DFT results

Pb6S5Se (P-6m2, No. 187) was studied in PW91, where its harmonic average of the effective mass of holes over crystal directions equals 0.302 mₑ.